We ran r2SCAN+rVV10 on Rb₃Sb₂Br₉ [P3̄m1] (remark: has imaginary modes; without LO-TO splitting) and found that its highest phonon wavenumber at q = 0 (without LO–TO splitting) is 215 cm^-1.
We ran r2SCAN+U on Al₂VF₉ [P3̄m1] (remark: without LO-TO splitting) and found that its highest phonon wavenumber at q = 0 (without LO–TO splitting) is 751 cm^-1.